r2SCAN+U predicts that NbNi₃O₆ (P2₁/c, #14) has a formation energy of -1.8 eV atom⁻¹.
r2SCAN predicts that Ga₃LaO₆ (C2/c, #15) has a formation energy of -2.5 eV atom⁻¹.
HSE06 gives antifluorite Li2S (Fm-3m) a calculated direct band gap of 5.35 eV.
r2SCAN+U gives Mn₂SiTeF₆ (Fdd2, #43) a net magnetization of 0.0 Bohr magnetons per atom.
r2SCAN gives Fe₂BiLaO₆ (Pmn2₁, #31) a largest site-resolved magnetic moment of 3.73 Bohr magnetons, a magnetization of 0.00 T and a ferromagnetic stabilization energy relative to the lowest competing magnetic order of -312 meV per magnetic atom.
r2SCAN+rVV10 gives SrGe2 (P-3m1) a formation energy of -0.6 eV atom⁻¹.
r2SCAN+rVV10 predicts that Cu₄SO₄Te (P1, #1) has a formation energy of -0.7 eV atom⁻¹.
r2SCAN gives LaBaSbO₅ (P4₂/n, #86) (no spin) a volume of 16 Å³ per atom.
r2SCAN+rVV10 gives the (102) surface of MgSnSb2 (I-42d) a surface energy γ of 0.6 J/m^2.
r2SCAN predicts that Be₂Cu₂GeO₅ (Cc, #9) has a mass per unit volume of 4.87 g/cm^3 and an E_compound − E_competing phases of 80 meV atom⁻¹.
r2SCAN predicts that the (0001) Sn₂Sr surface (P3̄m1, #164) has an electron work function of 2.0 eV.
HSE06 predicts that Pd₂CuRb₂S₄ (C2/m, #12) has a calculated direct band gap of 1.59 eV.
r2SCAN gives the (021) Cr₂GeN surface (Cmcm, #63) an electron work function of 4.1 eV.
r2SCAN predicts that TaTiN₂ (R3̄m, #166) has a shear modulus G of 165.1 GPa and an elastic modulus (E) of 422 GPa.
r2SCAN+rVV10 predicts that AgCu₅P₂ (P4/nmm, #129) has a formation energy of -0.1 eV atom⁻¹.
r2SCAN predicts that Ga₃Sr₂Si₄ (P2₁/m, #11) has a volume of 23 Å³ per atom.
r2SCAN+rVV10 predicts that SnCu₂O₅ (C2/c, #15) has a volume of 10 Å³ per atom.
r2SCAN predicts that Zr₃Sm₂Ge₄ (P2₁/c, #14) has a formation energy of -1.0 eV atom⁻¹.
r2SCAN predicts that Ga₂SrGeN₄ (P3₁, #144) has a formation energy of -0.6 eV atom⁻¹.
r2SCAN predicts that Ti2FeGa (Fm-3m) has a shear modulus G of 46 GPa and an elastic modulus (E) of 125 GPa.
r2SCAN+U gives V4SiCO8 (P-1) a volume of 12 Å³ per atom.
r2SCAN gives the (111) Al₃MnN₄ surface (Cm, #8) (remark: may be polar) a surface energy γ of 1.9 J/m^2.
r2SCAN predicts that AlFe₃Ni₂O₈ (Imma, #74) has a formation energy of -1.8 eV atom⁻¹.
r2SCAN predicts that ZrAu₄O₄ (C2/c, #15) has a formation energy of -1.1 eV atom⁻¹.